DFT results

DFT (PBEsol) gives HfSiC₂ (P3m1) a theoretical direct gap E_g,dir of 1.151 eV. vdW-DF-C09 gives 27R-SiC (R3m) a theoretical direct gap E_g,dir of 3.133 eV. When SiC (3C, F-43m) is measured, the smallest direct gap is 6.0 eV (298 K). DFT (PBE) predicts that ScCdInO₄ (Imma) has a theoretical direct gap E_g,dir of 1.927 eV. r2SCAN meta-GGA gives AuCuGa₂O₄ (P-6m2) (at 6 GPa) a theoretical direct gap E_g,dir of 1.974 eV. GLLB-SC predicts that BeCd₃S₂Se₂ (P3m1) (+1% (11-20) biaxial strain) has a theoretical direct gap E_g,dir of 1.841 eV. DFT (PBEsol) predicts that ScAl₃N₄ (Cm) (cell parameters taken from GaAl₃N₄) has a theoretical direct gap E_g,dir of 4.051 eV. HSE06@PBE predicts that SnZnSe₂ (P-6m2) has a theoretical direct gap E_g,dir of 1.538 eV. HSE06 hybrid DFT predicts that Al₄O₅ (Cmcm) (cell parameters taken from Fe₄O₅) has a theoretical direct gap E_g,dir of 1.246 eV. HSE06 hybrid DFT predicts that LaCr₂BO₆ (R32) (+2.25% [1-100]/[0001] shear strain) has a theoretical direct gap E_g,dir of 3.944 eV and a largest local magnetic moment (spin contribution) of 2.805 Bohr magnetons. revPBE+D3(BJ) predicts that Ca₄NSbBr₂ (I-4m2) (at 2 GPa) has a theoretical direct gap E_g,dir of 1.729 eV. HSE06@PBE predicts that HgBe₃S₂Se₂ (Pmm2) (+2% (010) biaxial strain) has a theoretical direct gap E_g,dir of 2.413 eV. vdW-DF predicts that BaPbHf₂O₆ (P4/mmm) (biaxially strained by -2.4% in the (001) plane, cell otherwise fixed) has a theoretical direct gap E_g,dir of 3.842 eV.